Calculated properties

Task: estimate the MACE-MPA-0 (machine-learned potential) result for K$_{2}$PdHg$_{2}$Cl$_{8}$ [C2/m, monoclinic].
Answer: E$_{f}$ -1.14 eV atom⁻¹

Task: estimate the r²SCAN result for YWN$_{3}$ [Cmcm, orthorhombic].
Answer: E$_{f}$ -1.20 eV atom⁻¹

Task: estimate the r²SCAN result for Sn$_{3}$Ge$_{3}$SeS$_{3}$Te$_{2}$ [Cm, monoclinic] (remark: doubtful: it includes the strain energy of another functional's geometry).
Answer: E$_{f}$ -0.20 eV atom⁻¹

Task: estimate the MACE-MPA-0 (machine-learned potential) result for Y$_{3}$CuO [Cmcm, orthorhombic].
Answer: E$_{f}$ -1.29 eV atom⁻¹

Task: estimate the vdW-DF3-opt1 result for Au$_{3}$Ag$_{2}$In [P-6m2, hexagonal] (remark: doubtful: it includes the strain energy of another functional's geometry).
Answer: E$_{f}$ 0.02 eV atom⁻¹

Q: What does MACE-MPA-0+D3(BJ) (machine-learned potential) give for In3GaS4 [Cm]?
A: The E$_{f}$ is -0.62 eV atom⁻¹.

Q: What does SOGGA give for Y$_{2}$SnC [R-3m, rhombohedral] (remark: doubtful: it includes the strain energy of another functional's geometry)?
A: The E$_{f}$ is -0.58 eV atom⁻¹.

Q: What does MS-PBEl give for FeSbSe [P2$_{1}$/c, monoclinic] (remark: doubtful: it includes the strain energy of another functional's geometry)?
A: The E$_{f}$ is -0.24 eV atom⁻¹.

Task: estimate the HSE06 result for Mg$_{2}$AgPd$_{3}$Zn$_{2}$ [Fmmm, orthorhombic] (remark: doubtful: it relaxed to a cell whose proportions differ from the given one's by over 8%).
Answer: E$_{f}$ -0.63 eV atom⁻¹

Task: estimate the r²SCAN-L result for RuInSn [P4/mbm] (remark: doubtful: it includes the strain energy of another functional's geometry).
Answer: E$_{f}$ -0.09 eV atom⁻¹

Q: What does MS0 give for ScMo$_{2}$Al$_{2}$In$_{2}$ [Imm2, orthorhombic]?
A: The E$_{f}$ is -0.16 eV atom⁻¹.

Q: What does GGA-PBEsol give for Ni$_{2}$AuSn$_{2}$ [P3m1, trigonal]?
A: The E$_{f}$ is -0.25 eV atom⁻¹.

Task: estimate the GGA-PBEsol result for SrPtPoO6 [P312].
Answer: E$_{f}$ -1.31 eV atom⁻¹

Task: estimate the GGA-PBEsol result for Rb$_{2}$In$_{2}$PoTe [P-1, triclinic].
Answer: E$_{f}$ -0.58 eV atom⁻¹

Q: What does r²SCAN+D3(BJ) give for ScPdAuAg [I-4m2, tetragonal]?
A: The E$_{f}$ is -0.65 eV atom⁻¹.

Task: estimate the r²SCAN result for CrMnIrSi [F-43m, cubic] (remark: doubtful: it includes the strain energy of another functional's geometry).
Answer: E$_{f}$ -0.46 eV atom⁻¹